Simulation summary

Formula  System  Theory  Remark  E_bind (> 0 if bound) relative to interstitial H 5.3 Å into amorphous In3GaZn2O8, EF at VBM (a-In3GaZn2O8) [eV]  H binding energy relative to interstitial H 5.3 Å into a-In3GaZn2O8, positive if bound, EF at midgap of a-In3GaZn2O8 [eV]  EB, positive when bound, relative to interstitial H 5.3 Å deep in amorphous In3GaZn2O8, EF = E_CBM of amorphous In3GaZn2O8 [eV]
an O vacancy with added H near the interface of amorphous Al2O3 on amorphous In3GaZn2O8  1.3 Å into the amorphous In3GaZn2O8 from interface 1  r2SCAN  one site in one model; a nearby site is lower; a lower state of another sort isn't counted; a lower structure may be missing; the passivant doesn't stay bonded at the defect; includes a wider rearrangement of the stack; not checked against measurements  -0.07  -0.07  -0.07